| Formula | Space group | System | Method | Remark | Result |
|---|---|---|---|---|---|
| diamond-cubic Ge | - | Sb-vacancy complex (Sb_Ge–V_Ge) | DFT-HSE06 | - | net spin magnetic moment ms at defect charge 0 1 μB; net spin magnetic moment ms at defect charge -2 1 μB; net spin magnetic moment ms at defect charge -3 0 μB |
| baddeleyite (ZrO2) | - | Ga–Hf complex (Ga_Zr–Hf_Zr) | DFT-HSE06 | the host may rearrange around Ga_Zr–Hf_Zr(+2); another spin is within 0.1 eV | net spin magnetic moment ms at defect charge +2 3 μB |
| cubic GaAs | - | O–O complex (O_As–O_As) | DFT-HSE06 | - | net spin magnetic moment ms at defect charge +2 0 μB |
| diamond cubic Si | Fd-3m | C on Si's site next to Zn on Si's site | DFT-HSE06 | - | net spin magnetic moment ms at defect charge 0 2 μB; net spin magnetic moment ms at defect charge -1 1 μB; net spin magnetic moment ms at defect charge -2 0 μB |
| cubic CdTe | - | As–As complex (As_Te–As_Te) | DFT-HSE06 | a lower state of As_Te–As_Te(+1) may be missing | net spin magnetic moment ms at defect charge +1 1 μB |
| zinc-blende ZnS | F-43m, No. 216 | sulfur–zinc divacancy (V_S–V_Zn) | DFT-HSE06 | - | net spin magnetic moment ms at defect charge 0 0 μB; net spin magnetic moment ms at defect charge -2 0 μB |
| ordered Hf0.5Zr0.5O2 | Pc, No. 7 | Al–Y complex (Al_Zr–Y_Hf), an ordered alloy | DFT-HSE06 | the host may rearrange around Al_Zr–Y_Hf(+1) | net spin magnetic moment ms at defect charge +1 1 μB |
| β-Ga2O3 | C2/m, No. 12 | S–O complex (S_O–O_i) | DFT-HSE06 | S_O–O_i(+4) can rearrange into a lower defect; S_O–O_i(+4) may not be converged; the host may rearrange around S_O–O_i(+4) | net spin magnetic moment ms at defect charge +4 0 μB |